DFT results

Calculations on Sr vacancy in Sr2GeO4 (space group Fddd) (in the growth that favours it most) with r2SCAN with HSE06 band edges yield an energy of defect formation with the Fermi level at the gap centre of 1.67 eV.